First-principles data

Pt₃NbTa in Cmcm, orthorhombic
functional: WC
calculated bandgap: 0.00 eV